Computed values

1. atomic H adsorbed on Si-terminated Mo3Si(110) precovered with 17.7 F per nm², 1.35 nm² cell: rev-vdW-DF2 (remark: the surface itself rearranges) minimum bond length from adsorbed-species hydrogen to surface molybdenum 1.82 Å